SevenNet-l3i5 (machine-learned potential) run on cubic Nb8Mn5Fe3 (space group Pm-3m) finished: B_0 = 190 GPa
B1WC run on monoclinic Mg3GeSi4N8 (space group C2), neutral Vac_Si defect (site 2 of 3), supercell of 32 atoms finished: calculated largest energy gap near the Fermi level = 1.457 eV, calculated E_LUMO − E_HOMO = 1.457 eV
HISS run on hexagonal RbKSc2S4 (space group P-6m2), Lu_Sc defect, 1 of 8 replaced finished: calculated largest energy gap near the Fermi level = 3.364 eV, calculated E_LUMO − E_HOMO = 3.364 eV
HISS run on Ti2Nb (space group I4/mmm), (001) surface, 8.7 Å film finished: calculated bandgap = 0.00 eV; vs experiment: bulk Ti2Nb (phase not stated): band gap = 0 eV (a metal, no gap)
r2SCAN meta-GGA run on monoclinic Sr5AgO6 (space group C2/m) finished: a-axis length = 6.349 Å, unit-cell parameter b = 10.63 Å, unit-cell edge length c = 6.344 Å, D_calc = 5.376 g/cm³, mean nearest-neighbour distance = 2.452 Å, β (conventional cell) = 112.1 °
DFT (PBEsol) run on tetragonal SrPd2ZnAl (space group I-4m2) finished: lowest ω_opt(Γ) (< 0 if imaginary) = 92.08 cm-1
DFT (PBEsol) run on (100) tetragonal YCu2Si2 surface (space group I4/mmm), d_slab = 5.9 Å finished: work function = 4.28 eV
DFT (PBEsol) run on In4GaP5 (space group I-4), neutral In vacancy, 30-atom cell (remark: doubtful) finished: net spin magnetization integrated over the cell = 0.423 μ_B, maximum spin magnetic moment on a single atom = 0.054 μ_B
HSE06 hybrid DFT run on tetragonal K2CdGeSe4 (space group I-4) finished: calculated bandgap = 2.53 eV
r2SCAN+SOC run on VRh2Pt (space group Ama2), (100) surface, 4.3 Å film finished: work function = 5.14 eV
PET-OMat-S (machine-learned potential) run on orthorhombic NbCoAl (space group Amm2), neutral Vac_Nb defect (next to 5 Al, 7 Co and 4 Nb), 36-atom cell, chemical potentials of the pure elements finished: defect formation enthalpy ΔH_f = 2.53 eV
r2SCAN+SOC run on (10-10) rhombohedral Sc4RhAu2Ag surface (space group R-3m), d_slab = 6.8 Å finished: N(E) within ~0.2 eV of E_F = 0.777 states/eV per atom